When N-site Pb substitutional in a freestanding hexagonal BN sheet is calculated with r2SCAN+rVV10 (remark: depends on the cell's size; a lower bound, as the guest's own compounds aren't counted; not checked against measurements), the neutral defect formation energy (B-rich, Pb from fcc Pb) is 6.19 eV and the neutral defect formation energy (N-rich, Pb from fcc Pb) is 8.87 eV. When free-standing 2H-WS2 monolayer with Te replacing one S atom and a neighbouring S atom missing from the same plane is calculated with DFT-HSE06 (remark: a lower bound, as the guest's own compounds aren't counted; not checked against measurements), the ΔHf(q = 0), W-rich, Te referenced to its elemental solid is 1.53 eV and the ΔHf(q = 0), S-rich, Te referenced to its elemental solid is 4.27 eV. We ran DFT-HSE06 on nickel ad-atom on a free-standing GaTe sheet one layer thick (remark: the same atoms are lower as another defect; a hybrid suits the metal reservoir poorly; not checked against measurements) and found that its neutral defect formation energy referenced to fcc Ni is 1.51 eV. When one Cl adatom on the S-terminated face of free-standing Janus MoSSe monolayer (2H phase) is calculated with r2SCAN+rVV10 (remark: not checked against measurements), the uncharged-defect formation energy (μ from Cl2 gas) is 0.42 eV.